DFT results

According to DFT (r2SCAN), YbNbO4 [C2/c] has a volume per atom of 11.9 A^3/atom.

According to DFT (r2SCAN), LaAgAu [Pnma] has a formation energy of -0.62 eV per atom.

According to DFT (r2SCAN), RhPtGe [Pnma] has a volume per atom of 14.7 A^3/atom.

According to r2SCAN+rVV10, Si4B28O29S14 [P3] has a magnetic moment per atom of 0.00 μB per atom.

At the hybrid DFT (HSE06) level, Mg2ZrC2 [P-3m1] shows a computed bandgap of 0.41 eV.

According to a fit to the RPA's screening (on r2SCAN's bands), ordered ZnTe0.6S0.4 [I-4m2] has an inverse screening length μ of 1.21 Å⁻¹.

At the r2SCAN+rVV10 level, PtGeTe [P2_1] (no spin) shows a volume per atom of 20.9 A^3/atom.

At the rev-vdW-DF2 level, Rb2Mg2BiSb [P4mm] shows a calculated density of 4.41 g/cm^3 and a ΔE vs. competing phases of 2 meV per atom.

According to DFT (PBE), Ce3In [Pm-3m] has a bulk modulus B of 43 GPa.

According to r2SCAN+rVV10, TlScTe2 [I4/mcm] has a formation energy of -0.91 eV per atom.

At the hybrid DFT (HSE06) level, Ba2NH [R-3m] shows a computed E_g^dir of 2.22 eV.

According to DFT (PBE), Hf2FeCoAs2 [P-4m2] has a computed bandgap of 0.00 eV.

According to DFT (r2SCAN), KNiO2 [Cmcm] has a formation energy of -1.33 eV per atom.

According to r2SCAN+rVV10, LiAl(OH)4 [Pm] has a computed bandgap of 4.74 eV.

According to optB86b-vdW, CaCO3 [R32] has a magnetic moment per atom of 0.00 μB per atom.

At the r2SCAN+rVV10 level, AuS2I [C2/m] shows a formation energy of 0.01 eV per atom.